rev-vdW-DF2 predicts that α-germanium monosulfide (+3% (100) biaxial strain, out-of-plane dimension fixed) has a calculated bandgap energy of 1.4 eV. Measurements on unstrained GeS (Pnma) find a band gap of 1.8 eV (300 K).

PW91 predicts that Ti<sub>2</sub>NiS<sub>2</sub>Se<sub>2</sub> in C2/m, No. 12 has a calculated bandgap energy of 0.0 eV.

r2SCAN meta-GGA predicts that AlInO<sub>3</sub> in P6<sub>3</sub>/mmc, No. 194 (ε<sub>biax</sub> = +2% in the (0001) plane) has a calculated bandgap energy of 2.8 eV.

DFT (PBEsol) predicts that Nb<sub>2</sub>TaCN<sub>2</sub> in P-6m2, No. 187 has a calculated bandgap energy of 0.0 eV.